{"formula": "HfTiO4", "sg": "R3", "xc": "r2SCAN, harmonic", "r2SCAN frequency of the lowest optical mode at Γ (negative values denote imaginary frequencies) [cm-1]": 92, "r2SCAN maximum zone-center phonon frequency without the nonanalytic correction [cm-1]": 788, "lowest r2SCAN vibrational frequency among modes that double the unit cell (negative for an imaginary mode) [cm-1]": 57, "largest imaginary phonon frequency (r2SCAN, given as negative, 0 if none) [cm-1]": 0, "maximum phonon frequency (r2SCAN) [cm-1]": 803, "mean vibrational frequency from the r²SCAN functional [cm-1]": 380}